Calculated properties

According to RPBE on rescaled r²SCAN geometries, cleavage through a sheet of Li on Mo sites in the (100) plane of molybdenum (Im-3m, no. 229) (2.52 Li per nm² or 1 per 4 primitive cells of the plane, neutral cell, cut between atomic planes 1.58 Å apart) (remark: not checked against measurements; may be of another magnetic state) has a change in unrelaxed cleavage energy per Li atom with respect to the pristine crystal of -2.40 eV, a rigid-block cohesive strength estimated at the separation of maximum traction in r2SCAN of 33.0 GPa and a relative change in peak traction compared with the pure crystal, estimated at the r2SCAN peak opening of -11.0 %.